| formula | space group | case | method | remark | result | experimental value |
|---|---|---|---|---|---|---|
| SnSi5 | P3m1 | (11-20)-oriented surface, 5.9 Å film, hydrogen-capped | SCAN | - | ionization potential 5.03 eV | - |
| PdAu | R-3m | (11-20)-oriented surface, 9.8 Å film | PET-OMAD-S (machine-learned potential) | - | surface energy σ 1.59 J m⁻² | - |
| fluorite-type CoSi2 | - | neutral missing Si atom (v_Si), 24-atom cell, Si-rich | PET-OMat-S (machine-learned potential) | - | formation energy 2.10 eV | - |
| ordered W0.8Mo0.2N | P-6m2 | neutral missing Mo atom (v_Mo), 40-atom cell | TPSS | - | near-Fermi-level density of states (DOS, window half-width ≈ 0.4 eV) 0.458 states/eV per atom | - |
| In2PSb | R-3m | - | MACE-MPA-0 (machine-learned potential) | - | incompressibility 55 GPa | - |
| ordered AlP0.25As0.75 | Amm2 | neutral missing Al atom (v_Al) (next to 4 As), 64-atom cell, from the pure elements | r²SCAN | doubtful: it includes the strain energy of another functional's geometry | formation energy 4.65 eV | - |
| perovskite KZnF3 | Pm-3m | neutral K vacancy, 35-atom cell | r²SCAN | - | max. atomic spin moment ms 0.064 μB | - |
| HfZrNbN3 | Imm2 | Ta at the Nb position (Ta_Nb), 11.1% Ta | revPBE | - | near-Fermi-level density of states (DOS, window half-width ≈ 0.4 eV) 0.323 states/eV per atom | - |
| Zn4GeSiO8 | I-4 | neutral missing O atom (v_O) (next to 1 Si), 42-atom cell, from the pure elements | PBE | - | formation energy 4.88 eV | - |
| LaYO3 | P3m1 | (11-20)-oriented surface, 9.5 Å film | BLYP | doubtful: it includes the strain energy of another functional's geometry | surface energy σ 0.94 J m⁻² | - |
| AlGa3AsP3 | R3m | neutral antisite Ga on the P sublattice (Ga_P), 32-atom cell | PBEsol | - | mean radial shift ⟨Δr⟩ of the defect's first neighbours (negative if inward) 0.067 angstrom; maximum displacement of a host atom from its unrelaxed position 0.150 angstrom | - |
| WMoO6 | Imma | - | vdW-DF-cx | - | average volume per atom 14.1 Å³/atom | - |
| ordered Ge0.5Si0.5O2 | C2 | - | PBEsol | - | average volume per atom 15.8 Å³/atom | - |
| orthorhombic tridymite (SiO2) | C2221 | neutral Cu in an interstitial position (Cu_i), 36-atom cell, Si-rich | PBE | doubtful: it includes the strain energy of another functional's geometry | formation energy 3.80 eV | - |
| Pb5SSe2Te2 | R3m | (11-20)-oriented surface, 6.6 Å film | PW91 | - | ionization potential 4.46 eV | - |
| LiGaS2 | R3m | (11-20) surface, 9.0 Å film | HSE06@PBE | - | calculated band gap Eg 2.84 eV | bulk LiGaS2 (Pna21): band gap = 4.15 eV |
| Al3P2As | P3m1 | - | r²SCAN | doubtful: it includes the strain energy of another functional's geometry | formation energy from the elements -0.70 eV/atom | - |
| kesterite-type Cu2ZnSnSe4 | - | Pb at the Sn position (Pb_Sn), 1 in 4 | PBEsol | - | calculated maximum bandgap in the neighbourhood of the Fermi energy 0.261 eV; calculated occupied-unoccupied gap 0.000 eV | undoped Cu2ZnSnSe4 (tetragonal, I-4): band gap = 1.0 eV |
| WMo2S6 | - | nanosheet | PBEsol | - | unit-cell edge length a 5.444 angstrom; thickness between the outermost atoms 3.122 angstrom | - |
| InGa3Al2Sb6 | P3m1 | - | PET-OMat-S (machine-learned potential) | - | formation energy from the elements -0.12 eV/atom | - |
| ordered Sb2Se0.5Te2.5 | P1 | neutral antisite Sb on the Te sublattice (Sb_Te) (site 1 of 5), 30-atom cell, from the pure elements | PET-OMAD-S+D3(BJ) (machine-learned potential) | - | formation energy 0.29 eV | - |
| MoAl12 | Im-3 | (001)-oriented surface, 11.3 Å film | r²SCAN | - | near-Fermi-level density of states (DOS, window half-width ≈ 0.2 eV) 0.410 states/eV per atom | - |
| Ge4S5Se3 | Cm | - | SCAN | - | near-Fermi-level density of states (DOS, window half-width ≈ 0.4 eV) 0.169 states/eV per atom | - |
| zinc-blende GaP | - | neutral missing Ga atom (v_Ga), 32-atom cell | r2SCAN+D3(BJ) | doubtful: the moment doesn't fit the electron count, so bands are partly filled on this k-mesh | net magnetic moment of the simulation cell (spin only) 1.889 μB; max. atomic spin moment ms 0.158 μB | - |
| Zn2SiO4-II | - | neutral missing Zn atom (v_Zn), 28-atom cell | r²SCAN | - | mean radial shift ⟨Δr⟩ of the defect's first neighbours (negative if inward) 0.109 angstrom; maximum displacement of a host atom from its unrelaxed position 0.127 angstrom | - |
| anti-K2NiF4-type Ca4P2O | - | (100)-oriented surface, 9.0 Å film | PBEsol0 | - | CBM depth below vacuum 1.58 eV | - |
| PtAs2 | - | (001) thin film, about 11 Å thick, with Sb for the outermost As | PBEsol | - | E_vac − EF 4.20 eV | - |
| ZnCd3Te4 | P-43m | - | PET-OMat-S (machine-learned potential) | - | average volume per atom 34.5 Å³/atom | - |
| AlBNSb | R3m | (11-20)-oriented surface, 5.1 Å film | PBEsol | - | E_vac − EF 4.41 eV | - |
| LiCaGaAs2 | P3m1 | (11-20) surface, 6.2 Å film | PBEsol | - | avg. NN distance rNN 2.548 angstrom; film thickness (nucleus to nucleus) 4.658 angstrom; shortest interatomic distance 2.359 angstrom | - |
| WGeSi | I4mm | (110) surface, 11.5 Å film | PBE | - | E_vac − EF 4.31 eV | - |
| ordered Ga0.25Al0.75N | P-43m | neutral missing Al atom (v_Al), 32-atom cell | PBE | - | net magnetic moment of the simulation cell (spin only) 3 μB; max. atomic spin moment ms 0.224 μB | - |